Mn3Ir4Ga (space group No. 47), neutral iridium monovacancy (next to 4 Ga, 4 Ir and 4 Mn), 32-atom cell | DFT-PBEsol (remark: doubtful) | mean radial shift ⟨Δr⟩ of the defect's first neighbours (negative if inward): -0.025 Å | largest atomic shift in the host crystal: 0.081 Å
TiIr6Rh (space group No. 225), iron substitutional on rhodium, 1 in 4 | DFT-HSE06 | D(E) averaged from about 0.4 eV below to about 0.4 eV above E_F: 0.580 states/eV per atom | electron spin polarization in an energy window around E_F: -10.00 % | maximum local spin moment: 3.576 Bohr magnetons
Ni3Zn2O8 (space group C2/m) | DFT-HSE06 | calculated largest eigenvalue gap in the neighborhood of the Fermi level: 2.212 eV | calculated HOMO-LUMO energy gap ΔE_HL: 2.212 eV
Ta2MnOs (space group No. 123) | DFT-PBEsol | mean atomic volume: 14.8 Å³ per atom
MgCoZn12(100) surface (space group No. 12), 10.4 Å film | DFT-PBEsol | calculated E_gap: 0.00 eV
Sc8Ge3BiTe4 (space group No. 166), neutral germanium on the tellurium site (site 2 of 2), 32-atom cell, from the pure elements | PET-OMAD-S (machine-learned potential) | defect formation enthalpy ΔH_f: 1.96 eV
DyRh2Si2 (space group No. 139) | PBEsol+U+SOC | magnetization M: 1.01 μB/atom
Ni2CuIn2 (space group No. 164), cobalt substitutional on copper, 1 in 6 | DFT-r2SCAN | ΔE_sub: 0.21 eV
Fe7Pt3Ni2 (space group No. 10), neutral interstitial oxygen atom, 24-atom cell, from the pure elements | DFT-r2SCAN | defect formation enthalpy ΔH_f: -1.94 eV
Nb2VCr21 (space group No. 12) | DFT-PBEsol | K_0: 263 GPa
Zr6RuS (space group No. 2) | DFT-HSE06 | calculated E_gap: 0.00 eV
Cd3Se2Te (space group Fdd2), (010) surface, 13.2 Å film | DFT-PBEsol | EA: 4.40 eV
HgP2(100) surface (space group No. 33), 14.7 Å film | DFT-r2SCAN | E_vac − E_VBM: 4.94 eV
CoNi5Cu4 (space group No. 123) | EAM (force field) (remark: without LO-TO splitting) | maximum zone-center phonon frequency (no LO-TO splitting): 307 cm-1
Ti6TeSe (space group Pm-3) | PET-OMat-S (machine-learned potential) | polycrystalline shear modulus in the Voigt-Reuss-Hill approximation: 32.68 GPa | E_VRH: 88.48 GPa | highest phonon frequency at q = 0 for the cell used in the calculation: 281.6 cm-1 | mixing energy relative to Ti3Te and Ti3Se in the Pm-3n structure: 15.66 meV/atom | ν_H: 0.354 | polycrystalline P-wave velocity: 4.863 km s⁻¹
ζ-FeZn13 | DFT-HSE06 | D(E) averaged from about 0.4 eV below to about 0.4 eV above E_F: 0.207 states/eV per atom
SnPtS3Te (space group Cm), Bi substituting for Te (site 1 of 2), 1 in 4 | SOGGA11 (remark: doubtful: it includes the strain energy of another functional's geometry) | ΔE_sub: 0.32 eV
Sc2HfRu3 (space group No. 164), neutral ruthenium monovacancy (next to 4 Hf and 4 Sc), 36-atom cell, from the pure elements | DFT-PBEsol | defect formation enthalpy ΔH_f: 1.99 eV
Na2AgP (space group No. 63), lead substitutional on sodium, 1 in 16 | PBEsol+D3(BJ) (remark: doubtful: it includes the strain energy of another functional's geometry) | ΔE_sub: 1.36 eV
InGa3PAs3 (space group No. 156), sulfur substitutional on phosphorus, 1 in 4 | MACE-MPA-0 (machine-learned potential) | ΔE_sub: -0.27 eV
TiTaMo3(010) surface (space group No. 42), 4.5 Å film | DFT-HSE06 (remark: doubtful: it includes the strain energy of another functional's geometry) | surface energy: 2.67 J/m^2
Sc2Pt4SiGe (space group No. 38) | PET-OMAD-S (machine-learned potential) | v_t (polycrystal): 2.393 km s⁻¹ | Debye temperature from elastic constants: 316.9 K
PtPdTe3S (space group No. 156), nanosheet, 1 layer | HSE06+D3(BJ) (remark: doubtful) | WF: 4.21 eV
InGeTe (space group R-3m) | optB86b-vdW (remark: doubtful: it includes the strain energy of another functional's geometry) | formation energy: -0.15 eV/atom